DFT results

orthorhombic YbOsB4 (space group Cmmm, orthorhombic); DFT-r2SCAN; modulus of rigidity: 196 GPa; Young's modulus: 460 GPa